DFT results

rutile titanium dioxide [P42/mnm], substitutional platinum on the titanium site (Pt_Ti)
functional: HSE06
distance from the Pt atom to its nearest neighbour, O (charge -1): 2.02 Å
displacement of the Pt atom from the lattice site (charge -1): 0.00 Å
distance from the Pt atom to its nearest neighbour, O (charge -2): 2.03 Å
displacement of the Pt atom from the lattice site (charge -2): 0.00 Å

ZnInGaO4 (indium gallium zinc oxide) [R3m], substitutional platinum on the gallium site (Pt_Ga)
functional: HSE06
distance from the Pt atom to its nearest neighbour, O (charge +2): 1.88 Å
displacement of the Pt atom from the lattice site (charge +2): 0.10 Å
distance from the Pt atom to its nearest neighbour, O (charge +1): 1.97 Å
displacement of the Pt atom from the lattice site (charge +1): 0.01 Å
distance from the Pt atom to its nearest neighbour, O (charge 0): 1.99 Å
displacement of the Pt atom from the lattice site (charge 0): 0.23 Å

B-tantalum pentoxide, platinum in an interstitial position (Pt_i)
functional: DD-RSH-CAM
distance from the Pt atom to its nearest neighbour, O (charge +6): 1.92 Å
distance from the Pt atom to its nearest neighbour, O (charge +5): 1.93 Å
distance from the Pt atom to its nearest neighbour, O (charge +4): 1.93 Å
distance from the Pt atom to its nearest neighbour, O (charge +2): 1.98 Å
distance from the Pt atom to its nearest neighbour, O (charge 0): 1.96 Å

alpha-gallium oxide [R-3c], substitutional platinum on the gallium site (Pt_Ga)
functional: HSE06
remark: this charge state isn't settled
distance from the Pt atom to its nearest neighbour, O (charge +3): 1.89 Å
displacement of the Pt atom from the lattice site (charge +3): 0.18 Å
distance from the Pt atom to its nearest neighbour, O (charge +2): 1.90 Å
displacement of the Pt atom from the lattice site (charge +2): 0.15 Å
distance from the Pt atom to its nearest neighbour, O (charge +1): 1.99 Å
displacement of the Pt atom from the lattice site (charge +1): 0.13 Å